Simulation summary

Q: What does PBE+D3(BJ) give for InGaS2 in P63mc (on the lattice of InGaSe2)?
A: The lowest ω_opt(Γ) (< 0 if imaginary) is 13.34 cm^-1.

Q: What does SevenNet-0+D3(BJ) (machine-learned potential) give for Sc₂AsPO₈ in No. 119?
A: The V/N is 11.2 Å³/atom.

Task: estimate the LDA result for ScAl₃O₆ in No. 164 (at 4 GPa).
Answer: electron band mass 1.84 m_0

Task: estimate the PBE+D3 result for Cd5SeTe4 in R3m.
Answer: V/N 33.7 Å³/atom